{"compound": "methylated amorphous SiO2 (a model of SiOCH), with 2.8 Si-CH3 and 1.4 OH per nm²", "system": "reaction O-H* + Ru(PhEt)(Et-chd) → O-Ru(Et-chd)(PhEt·H)* (Ru(PhEt)(Et-chd) = (1-ethyl-1,4-cyclohexadiene)(ethylbenzene)ruthenium), 1.45 nm² cell, gas at 10 Pa", "method": "transition-state theory on rev-vdW-DF2//r²SCAN+rVV10", "remark": "this method missed its lab check on sticking probabilities; a lower path may exist; one patch of a glass that a learned potential made; the product can fall back, so it assumes a further step that takes 1 s; the slab may have a lower form; with estimated vibrations", "common logarithm of the net per-site reaction rate in s⁻¹ at 150 °C, competition from other reactions ignored": -14.9, "common logarithm of the net per-site reaction rate in s⁻¹ at 250 °C, competition from other reactions ignored": -15.2, "common logarithm of the net per-site reaction rate in s⁻¹ at 350 °C, competition from other reactions ignored": -15.3, "common logarithm of the net per-site reaction rate in s⁻¹ at 450 °C, competition from other reactions ignored": -15.4}
{"compound": "tetragonal (P42/nmc) ZrO2 with Si on 6.25% of the cation sites, with the dopants filling adjacent cation planes in turn, normal to the polar phase's b axis", "system": "stress-free, Zr30Si2O64 cell", "method": "LDA", "remark": "the same calculation in r2SCAN+rVV10 missed its lab check", "energy difference from the polar Pca2_1 phase, E − E(Pca2_1) [meV per formula unit]": -101.1}
{"compound": "amorphous indium gallium zinc oxide with an atomic ratio of In:Ga:Zn = 1:1:2", "system": "O atom (bonded to 2 Ga and 1 Zn; to 1 In, 2 Ga and 1 Zn without the defect; 2.57 Å from the defect) at interstitial H (charge +1; as a hydroxyl; nearest metals Zn at 2.3 Å, Zn at 2.6 Å, Zn at 2.6 Å, In at 2.7 Å and In at 2.8 Å)", "method": "r2SCAN", "remark": "such values missed their lab check; a learned potential made the glass", "¹⁷O quadrupole coupling constant (C_Q) [MHz]": 4.41, "asymmetry parameter of the nuclear quadrupole interaction": 0.53}
{"compound": "gas-phase reaction PtMe2(cod) + NH3 → PtMe(NH2)(cod) + CH4", "system": "cod: 1,5-cyclooctadiene", "method": "transition-state theory on ωB97M(2)//PBE0-D3(BJ)", "remark": "not checked against measurements; the barrier from the reactants' complex may be much higher", "log10(k′/s⁻¹), with k′ the pseudo-first-order rate constant at 100 Pa co-reactant and 200 °C": -15.4, "log10(k′/s⁻¹), with k′ the pseudo-first-order rate constant at 100 Pa co-reactant and 300 °C": -12.3, "log10(k′/s⁻¹), with k′ the pseudo-first-order rate constant at 100 Pa co-reactant and 400 °C": -10.1}
{"compound": "Si–Ge bond oxidation by peracetic acid (PAA) in water for the Si(OSiH3)3-GeH3 cluster model of SiGe beneath its native oxide", "system": "3 further explicit waters, etchant at 1 mol/L, multistep oxidation", "method": "ωB97M-V/C-PCM//B3LYP-D4", "remark": "this method missed its lab check; the change with temperature is unreliable; ωB97M-V's barriers for Ge and SiGe are far above those from measured etch rates", "log10(k_Eyring/s⁻¹) per bond at 80 °C with 1 mol/L etchant": -4.0}
{"compound": "bare TiN(100)", "system": "MoOF4 adsorbed on a full inhibitor layer of butanethiol (bound by BuSH → C4H9S* + ½ H2; 5.6 per nm²), 1.78 nm² cell", "method": "r²SCAN+rVV10", "remark": "its electronic state is in doubt; the adsorbed precursor is ionized, so this holds only at about one per cell; the reference layer relaxed to a lower form", "minimum Mo(molecule)–C(inhibitor) distance [angstrom]": 3.35, "height of the precursor's Mo relative to the undisturbed layer's topmost non-H atom [angstrom]": 2.9, "net molecular charge in the adsorbed state (Bader partitioning) [e]": -0.41}
{"compound": "Cu substitutional at the W site of freestanding single-layer 2H-WSe2", "method": "HSE06", "remark": "not checked against measurements", "neutral-state formation energy (reference phases: FCC Cu, BCC W) [eV]": 4.93}
{"compound": "surface reaction CO2_ads → CO_ads + O_ads on Rh(211) with 15.0 × 10¹⁴ cm⁻² of preadsorbed O", "system": "1.07 nm² cell", "method": "optB88-vdW//rev-vdW-DF2", "remark": "the same calculation in rev-vdW-DF2 missed its lab check on clean surfaces' barriers; an adsorbed state may be short-lived; the barrier may be too high, as the path starts above the reactants' lowest state; the layer rearranges into a higher form than its reference, and a lower one may exist; the search may have missed a lower arrangement of the layer", "reverse barrier referenced to the products adsorbed separately [eV]": 0.57}
{"compound": "breaking of the Si-O bond in a cluster model of SiO2, Si(OH)3-OSiH3, on reaction with OH⁻ in the aqueous phase", "system": "3 further explicit waters, etchant at 1 mol/L, associative path", "method": "PBE0-D3(BJ)/SMD//B3LYP-D4", "remark": "this method missed its lab check; the change with temperature is unreliable", "log10(k_Eyring/s⁻¹) per bond at 80 °C with 1 mol/L etchant": 3.2}
{"compound": "W", "space_group": "Im-3m", "system": "substitutional rhodium impurity (Rh_W)", "method": "RPBE", "remark": "the same calculation in PBEsol missed its lab check", "relaxation volume [Å³]": -1.4, "slope of the defect formation energy versus biaxial strain in the (110) plane (tensile positive) [meV/%]": 30, "formation energy change per unit tensile strain under [100] uniaxial stress [meV/%]": 11}
{"compound": "the gas-phase reaction Ga(NEtMe) → Ga + NEtMe", "method": "a collision-limit estimate on PBE0-D3(BJ)", "remark": "not checked against measurements", "upper limit of log10 k∞ (k∞ in s⁻¹) at 200 °C": -15.5, "upper limit of log10 k∞ (k∞ in s⁻¹) at 300 °C": -9.9, "upper limit of log10 k∞ (k∞ in s⁻¹) at 400 °C": -5.9}
{"compound": "an extra Cu atom in amorphous SiO2 of low density", "system": "charge 0, mean over cells", "method": "HSE06 on r²SCAN geometries", "remark": "not checked against measurements; the glass is a bond-switching model", "barrier for 10 Å migration out of its deepest site [eV]": 0.31}
{"compound": "one Cu atom on free-standing monolayer h-BN with a four-atom hole (one B and its three neighbours)", "method": "r²SCAN+rVV10", "remark": "this method missed its lab check", "binding energy at the global-minimum site with respect to the free atom, positive if bound [eV]": 2.05, "adsorption energy at the most stable site relative to bulk Cu, negative if more stable than the bulk [eV]": 2.09, "energy at the most stable site relative to an adatom on the pristine sheet [eV]": -1.47}
{"compound": "one Sb atom on a freestanding ML h-BN membrane with a single N-site vacancy (V_N)", "method": "r²SCAN+rVV10", "remark": "not checked against measurements", "Eb(top→bottom) through the sheet, referenced to the landing site [eV]": 6.63, "through-sheet diffusion barrier from below, starting at the landing site [eV]": 6.63}
{"compound": "the reaction AlFI* → AlF* + I* on Al-terminated Al3Ta(110)", "method": "rev-vdW-DF2", "remark": "the saddle has no imaginary mode on a rigid slab", "Al-I bond length in the transition state (breaking bond) [angstrom]": 4.87, "net Bader charge of the adsorbate at the transition state [e]": -0.98, "zero-point energy correction to the forward activation energy [eV]": -0.02}
{"compound": "reaction Mo(N(CH3)2)(NH3)* → Mo(N(CH3)2)* + NH3* on Mo/N-terminated β-Mo2N(001)", "method": "optB88-vdW//rev-vdW-DF2", "remark": "the same calculation in rev-vdW-DF2 missed its lab check", "forward barrier Ea,fwd, referenced to the adsorbed reactant [eV]": 0.69}